Calculated properties

Crystal  Symmetry  Case  Method  Remark  Energy per atom referenced to the P3m1-ordered phase with 33% unlike pairs [meV per atom]
LiGeBiSe3  P3m1  P3m1 order with 50% unlike pairs  hybrid DFT (HSE06)  -  -0.976
FeCoRuGe  P3m1  P3m1 order with 67% unlike pairs  HISS  doubtful: it includes the strain energy of another functional's geometry  -8.253